[PET-OMat-S (machine-learned potential)] NbCo2 (P63/mmc), -1.5% biaxial strain in the (10-10) plane: ΔE vs. the undeformed cell = 6.917 meV per atom, average of the two in-plane principal stresses (tension taken as positive) = -6.034 GPa
[r2SCAN] MnGa2Al6 (P-62m), +2% uniaxial strain along [0001], other dimensions held: ΔE vs. the undeformed cell = 2.598 meV per atom, longitudinal stress in uniaxial tension (+) or compression (−) = 2.584 GPa
[GFN1-xTB (tight binding)] CSi5 (C222), +3% biaxial strain parallel to (010): ΔE vs. the undeformed cell = 15.80 meV per atom, average of the two in-plane principal stresses (tension taken as positive) = 4.603 GPa
[MACE-MPA-0 (machine-learned potential)] SnGe4Se3Te2 (I4mm), +2% biaxial strain parallel to (110): ΔE vs. the undeformed cell = 6.505 meV per atom, average of the two in-plane principal stresses (tension taken as positive) = 1.886 GPa
[r2SCAN] Ba4SnGe3O12 (P1), -1% biaxial strain in the (001) plane: ΔE vs. the undeformed cell = 1.428 meV per atom, average of the two in-plane principal stresses (tension taken as positive) = -1.093 GPa
[PET-OMat-S (machine-learned potential)] Ag3LaGa2O6 (C2/m), ε_[100] = -2%, uniaxial: ΔE vs. the undeformed cell = 2.252 meV per atom, longitudinal stress in uniaxial tension (+) or compression (−) = -2.481 GPa
[MACE-MPA-0 (machine-learned potential)] Fe7Ni (Pmmm), ε_biax = -2.25% in the (001) plane, all other strains zero: ΔE vs. the undeformed cell = 17.70 meV per atom, average of the two in-plane principal stresses (tension taken as positive) = -10.96 GPa
[SevenNet-0 (machine-learned potential)] CsHI2 (I4/mcm), ε_[100] = -1%, uniaxial: ΔE vs. the undeformed cell = 0.261 meV per atom, longitudinal stress in uniaxial tension (+) or compression (−) = -0.177 GPa